DFT results

the gas-phase reaction [La(NEtMe)3]2 → 2 La(NEtMe)3 was studied in PBE0-D3(BJ) (remark: not checked against measurements), where its heat of dissociation at 298 K equals 202.8 kJ mol⁻¹ and its reaction entropy at a temperature of 298 K and a pressure of 1 bar equals 205 J/(mol K).
the gas-phase reaction [Lu(OEt)3]2 → 2 Lu(OEt)3 was studied in r²SCAN-D4//PBE0-D3(BJ) (remark: not checked against measurements), where its heat of dissociation at 298 K equals 303.4 kJ mol⁻¹.
the gas-phase reaction [Lu(OtBu)3]2 → 2 Lu(OtBu)3 was studied in ωB97M-V//PBE0-D3(BJ) (remark: not checked against measurements), where its heat of dissociation at 298 K equals 333.6 kJ mol⁻¹, its G(products) − G(reactants) at 298 K and 1 bar equals 252 kJ mol⁻¹, its G(products) − G(reactants) at 500 K and 1 bar equals 194 kJ mol⁻¹ and its G(products) − G(reactants) at 700 K and 1 bar equals 136 kJ mol⁻¹.
Within ωB97M(2)//PBE0-D3(BJ), the gas-phase reaction [GaMe2(NMe2)]2 → 2 GaMe2(NMe2) (remark: not checked against measurements) is found to have a heat of dissociation at 298 K of 191.3 kJ mol⁻¹.
Within ωB97M-V//PBE0-D3(BJ), the gas-phase reaction [LuF3]2 → 2 LuF3 (remark: not checked against measurements) is found to have a heat of dissociation at 298 K of 270.7 kJ mol⁻¹, a G(products) − G(reactants) at 298 K and 1 bar of 216 kJ mol⁻¹, a G(products) − G(reactants) at 500 K and 1 bar of 178 kJ mol⁻¹ and a G(products) − G(reactants) at 700 K and 1 bar of 140 kJ mol⁻¹.
Within ωB97M(2)//PBE0-D3(BJ), the gas-phase reaction [Ga(NCO)3]2 → 2 Ga(NCO)3 (remark: not checked against measurements) is found to have a heat of dissociation at 298 K of 158.7 kJ mol⁻¹.
the gas-phase reaction Zr2Br8 → 2 ZrBr4 was studied in rev-vdW-DF2//PBE0-D3(BJ) (remark: not checked against measurements), where its 298 K dissociation enthalpy equals 19.0 kJ mol⁻¹.
the gas-phase reaction [InCl3]2 → 2 InCl3 was studied in CCSD(T)//PBE0-D3(BJ), where its heat of dissociation at 298 K equals 124.8 kJ mol⁻¹.
Within ωB97M-V//PBE0-D3(BJ), the gas-phase reaction [Ir(CO)4]2 → 2 Ir(CO)4 (remark: not checked against measurements; the dimer is a loose pair) is found to have a heat of dissociation at 298 K of 188.3 kJ mol⁻¹, a G(products) − G(reactants) at 298 K and 1 bar of 130 kJ mol⁻¹, a G(products) − G(reactants) at 500 K and 1 bar of 88 kJ mol⁻¹ and a G(products) − G(reactants) at 700 K and 1 bar of 45 kJ mol⁻¹.
the gas-phase reaction Hf2Br8 → 2 HfBr4 was studied in ωB97M-V//PBE0-D3(BJ) (remark: not checked against measurements), where its 298 K dissociation enthalpy equals 28.3 kJ mol⁻¹.
the gas-phase reaction Ti2F8 → 2 TiF4 was studied in r²SCAN-D4//PBE0-D3(BJ) (remark: not checked against measurements), where its 298 K dissociation enthalpy equals 37.1 kJ mol⁻¹.
the gas-phase reaction [MoCl4]2 → 2 MoCl4 was studied in PBE0-D3(BJ) (remark: not checked against measurements; a ground state's spin is unsure), where its heat of dissociation at 298 K equals 47.9 kJ mol⁻¹ and its reaction entropy at a temperature of 298 K and a pressure of 1 bar equals 170 J/(mol K).
the gas-phase reaction [Zr(vinyl)4]2 → 2 Zr(vinyl)4 was studied in ωB97M(2)//PBE0-D3(BJ) (remark: not checked against measurements), where its heat of dissociation at 298 K equals 79.2 kJ mol⁻¹.
Within optB88-vdW//PBE0-D3(BJ), the gas-phase reaction Mo2O4I4 → 2 MoO2I2 (remark: not checked against measurements) is found to have a 298 K dissociation enthalpy of 25.6 kJ mol⁻¹.
Within ωB97M-V//PBE0-D3(BJ), the gas-phase reaction [InH2Me]2 → 2 InH2Me (remark: not checked against measurements) is found to have a heat of dissociation at 298 K of 92.1 kJ mol⁻¹, a G(products) − G(reactants) at 298 K and 1 bar of 41 kJ mol⁻¹, a G(products) − G(reactants) at 500 K and 1 bar of 5 kJ mol⁻¹ and a G(products) − G(reactants) at 700 K and 1 bar of -31 kJ mol⁻¹.
the gas-phase reaction [GaH2(SMe)]2 → 2 GaH2(SMe) was studied in ωB97M(2)//PBE0-D3(BJ) (remark: not checked against measurements), where its heat of dissociation at 298 K equals 146.5 kJ mol⁻¹.
the gas-phase reaction [BMe2(NMe2)]2 → 2 BMe2(NMe2) was studied in ωB97M-V//PBE0-D3(BJ) (remark: not checked against measurements), where its heat of dissociation at 298 K equals 49.4 kJ mol⁻¹, its G(products) − G(reactants) at 298 K and 1 bar equals -30 kJ mol⁻¹, its G(products) − G(reactants) at 500 K and 1 bar equals -81 kJ mol⁻¹ and its G(products) − G(reactants) at 700 K and 1 bar equals -130 kJ mol⁻¹.
Within PBE0-D3(BJ), the gas-phase reaction Mo2Cl8 → 2 MoCl4 (remark: not checked against measurements; a ground state's spin is unsure) is found to have a 298 K dissociation enthalpy of 47.8 kJ mol⁻¹ and an entropy change on reaction at a temperature of 298 K and a pressure of 1 bar of 170 J/(mol K).
the gas-phase reaction [Ta(OH)5]2 → 2 Ta(OH)5 was studied in ωB97M-V//PBE0-D3(BJ) (remark: not checked against measurements), where its heat of dissociation at 298 K equals 150.0 kJ mol⁻¹, its G(products) − G(reactants) at 298 K and 1 bar equals 79 kJ mol⁻¹, its G(products) − G(reactants) at 500 K and 1 bar equals 30 kJ mol⁻¹ and its G(products) − G(reactants) at 700 K and 1 bar equals -17 kJ mol⁻¹.
Within CCSD(T)//PBE0-D3(BJ), the gas-phase reaction [GaMe2Et]2 → 2 GaMe2Et is found to have a heat of dissociation at 298 K of 30.3 kJ mol⁻¹.
Within r²SCAN-D4//PBE0-D3(BJ), the gas-phase reaction [Sc(OtBu)3]2 → 2 Sc(OtBu)3 (remark: not checked against measurements) is found to have a heat of dissociation at 298 K of 287.0 kJ mol⁻¹.
Within ωB97M-V//PBE0-D3(BJ), the gas-phase reaction [BeBr2]2 → 2 BeBr2 (remark: not checked against measurements) is found to have a heat of dissociation at 298 K of 98.0 kJ mol⁻¹, a G(products) − G(reactants) at 298 K and 1 bar of 55 kJ mol⁻¹, a G(products) − G(reactants) at 500 K and 1 bar of 23 kJ mol⁻¹ and a G(products) − G(reactants) at 700 K and 1 bar of -8 kJ mol⁻¹.
Within ωB97M(2)//PBE0-D3(BJ), the gas-phase reaction [W(OH)5]2 → 2 W(OH)5 (remark: not checked against measurements; a ground state's spin is unsure) is found to have a heat of dissociation at 298 K of 116.6 kJ mol⁻¹.
the gas-phase reaction [GaCl2I]2 → 2 GaCl2I was studied in ωB97M(2)//PBE0-D3(BJ), where its heat of dissociation at 298 K equals 92.3 kJ mol⁻¹.